Hf2Ir (100) surface (No. 139), 8.1 Å film
functional: DFT-LDA
remark: doubtful: it includes the strain energy of another functional's geometry
surface energy γ: 2.98 J/m^2

AuTe2Cl (010) surface (No. 8), 4.0 Å film
functional: vdW-DF2
remark: doubtful: it includes the strain energy of another functional's geometry
surface energy γ: 0.33 J/m^2

Sc4ZrRu5 (110) surface (No. 123), 9.0 Å film
functional: HSE
remark: doubtful: it includes the strain energy of another functional's geometry
surface energy γ: 2.20 J/m^2

Nb3Au2 (110) surface (No. 139), 4.8 Å film
functional: HISS
remark: doubtful: it includes the strain energy of another functional's geometry
surface energy γ: 1.84 J/m^2

VWAl (11-20) surface (No. 156), 8.7 Å film
functional: MACE-MPA-0 (machine-learned potential)
surface energy γ: 2.24 J/m^2

Th2NBiO (I-4m2), (100) surface, 8.1 Å film
functional: GGA-PBEsol
surface energy γ: 1.32 J/m^2

La3Pt2Si4 (001) surface (No. 12), 8.3 Å film
functional: OFR2
remark: doubtful: it includes the strain energy of another functional's geometry
surface energy γ: 1.21 J/m^2

NaMoF6 (Fm-3m), (001) surface, 8.3 Å film
functional: SCAN+rVV10
remark: doubtful: it includes the strain energy of another functional's geometry
surface energy γ: 0.04 J/m^2

Mg2CdSe3 (010) surface (No. 9), 19.0 Å film
functional: GGA-PBEsol
surface energy γ: 0.43 J/m^2

LaFeGe3 (I4mm), (100) surface, 4.3 Å film
functional: PET-OMat-S (machine-learned potential)
surface energy γ: 0.98 J/m^2

CrRu5Al4 (101) surface (No. 123), 11.6 Å film
functional: PET-OMat-S (machine-learned potential)
surface energy γ: 2.53 J/m^2

Pt2Ni3 (110) surface (No. 139), 5.7 Å film
functional: r2SCAN+rVV10
remark: doubtful: it includes the strain energy of another functional's geometry
surface energy γ: 2.55 J/m^2